First-principles data

monoclinic Ga5Al3N8 [Cm], +1.5% axial strain in the [001] direction by GLLB-SC → hole conductivity effective mass (directional harmonic mean) 0.611 m_0
tin diselenide (SnSe2), 2D slab, uniaxial strain ε_yy = -1.2%, y in-plane and ⊥ shortest lattice vector by WC → valence band maximum below the vacuum level 5.91 eV
monoclinic SnSiO4 [C2], +3% biaxial strain in (010), no Poisson relaxation by DFT-LDA → energy difference ΔE with respect to the unstrained lattice 1.529 meV per atom, average in-plane normal stress (+ tensile, − compressive) 0.793 GPa
orthorhombic Re2AlB2 [Cmmm] by WC → density of states within about 0.2 eV of the Fermi energy 0.306 states/eV per atom
orthorhombic Fe3Rh4In [Pmmm] by GGA-PBEsol → DOS(E_F) 0.997 states/eV per atom, spin polarization around the Fermi energy -78.99 %, largest atomic spin magnetic moment 3.164 μB
covellite copper(II) sulfide [P63/mmc] by DFT-LDA → density of states within about 0.4 eV of the Fermi energy 0.299 states/eV per atom
rhombohedral RuCoSi4 [R-3m], at 16 GPa by GGA-PBEsol → a-axis length 3.683 Å, lattice parameter c 38.81 Å, mass per unit volume 5.951 g/cm3, avg. NN distance r_NN 2.275 Å
hexagonal AuCuV2Se4 [P-6m2] by PET-OMat-S (machine-learned potential) → formation energy -0.38 eV atom⁻¹
tetragonal B2S2Te [I41md] by PET-OMat-S (machine-learned potential) → lowest q = 0 optical phonon frequency ν_opt (minus sign if imaginary) 62.67 cm-1
orthorhombic BaSnTi2O6 [Amm2] by GGA-PBEsol → electron effective mass 1.01 m_0
Cu2WS2Se2 [P2], +3% uniaxial strain along [010] by DFT-LDA → calculated minimum direct energy gap 1.409 eV
orthorhombic Ge2SbS2I3 [Cmcm] by rev-vdW-DF2 (remark: doubtful) → hole conductivity effective mass (directional harmonic mean) 1.549 m_0